We ran DFT (r2SCAN) on TlAsO2 (Ama2) and found that its calculated Eg is 2.92 eV.
When LiInSe2 (I4_1/amd) is calculated with DFT (r2SCAN), the B0 is 43 GPa.
When KNaLi4Sb2 (R-3m) is calculated with r2SCAN+rVV10, the formation energy per atom is -0.67 eV/atom.
We ran DFT (r2SCAN) on Mg4Zn7O11 (Cc) and found that its V/N is 11.8 Å^3/atom.